Q: What does one-shot HSE06 on r2SCAN+rVV10 orbitals and geometries give for a polar o-phase (Pca21) ZrO2 (111) film with 2 layers of metal ions and vacuum on both sides (polar along c, F⁻ addition (positive face) paired with O-to-F exchange (negative face), 1 of each per cell, in-plane area 46 Å²) (remark: not checked against measurements; the k-mesh can miss a band edge)?
A: The electron affinity of the P+ face measured from the bulk EC is 2.92 eV and the electron affinity from the bulk CBM at the negative polar surface is 2.35 eV.

Task: estimate the HSE06 on r2SCAN+rVV10 geometries result for a polar o-phase (Pca21) HfO2 (100) film with 6 layers of metal ions and vacuum on both sides (polar c axis, +3% in-plane biaxial strain, unpassivated) (remark: not checked against measurements; it may have no barrier to the lower form; only metastable; the k-mesh can miss a band edge).
Answer: electron affinity from the bulk CBM, averaged over both surfaces 2.63 eV

Q: What does r2SCAN+rVV10 give for a vacuum-separated Hf0.5Zr0.5O2 (101) slab containing 8 cation planes and constructed from the nonpolar orthorhombic structure (space group Pbcn) (indexed with a = 4.9 Å, b = 5.7 Å, c = 5.2 Å, alternating Hf/Zr layers, no adsorbates) (remark: not checked against measurements; it may have no barrier to the lower form; only metastable; the k-mesh can miss a band edge)?
A: The E_vac − E_CBM(bulk) at the surface with the higher vacuum level is 2.09 eV and the electron affinity from the bulk CBM at the surface with the lower vacuum level is 1.17 eV.